{"formula": "SiO2 on (001) silicon (model 2)", "case": "Si atom (bonded to 4 Si at 2.32 to 2.39 Å; 2.5 Å from the defect's centre; 1.4 Å into the Si from the interface) at an O vacancy with added H (charge 0; spin moment 1 μB; 1.1 Å into the Si from the interface) in a stack", "xc": "PBEsol ΔSCF on HSE06 geometries", "remark": "atoms' shifts narrowly missed their lab check; one small model of the interface; the mean of any spin-split line; the passivant doesn't stay bonded at the defect; the frozen core made Si's shifts 12% too large in test molecules", "Si 2p binding energy minus its mean over interior atoms of the silicon without the defect [eV]": -0.21}